Simulation summary

## fcc Rh Σ9 (114)[1-10] symmetrical tilt grain boundary with Ni impurity, solute swapped for a Rh atom 1.7 Å from the plane of the boundary, one per 1.23 nm² of boundary area
r2SCAN results
remark: this method missed its lab check
segregation energy from a substitutional site in bulk Rh (negative if bound): -0.19 eV